First-principles data

PBEsol predicts that the (100) surface of SnGe2 in C2/m (6.3 Å film, hydrogen-capped) has a centre-to-centre vertical distance between the film's highest and lowest atoms other than hydrogen of 4.077 Å and a shortest distance between non-H atoms of 2.444 Å. MACE-MPA-0 (machine-learned potential) predicts that TaNbAl6 in C2/m has a K$_0$ of 161 GPa.